DFT results

| Compound | Case | Theory | Remark | ²H quadrupolar coupling constant (C_Q) [MHz] | Quadrupolar asymmetry |
|---|---|---|---|---|---|
| amorphous In-Ga mixed oxide with a molar In-to-Ga ratio of 1:2 | H atom (neighbours Ga at 1.70 Å (which has 3 O), Ga at 1.79 Å (4 O); nearest O at 2.54 and 2.61 Å) at an O vacancy holding one H (charge +1; as H on metal; the missing O was bonded to 1 In and 3 Ga; nearest metals Ga at 1.9 Å, Ga at 1.9 Å, Ga at 2.4 Å, In at 2.7 Å and Ga at 3.2 Å) | r2SCAN | such values missed their lab check, which had only other elements; a learned potential made the glass | 0.062 | 0.29 |